DFT results

## GaSbSTe₂ (R3m)
PBE+D3(BJ) results
cell volume per atom: 26.0 Å3/atom

## WPt (Pmma), (100) in-plane biaxial strain of -1%
EAM (force field) results
elastic strain energy: 3.018 meV/atom
average of the two in-plane principal stresses (tension taken as positive): -2.920 GPa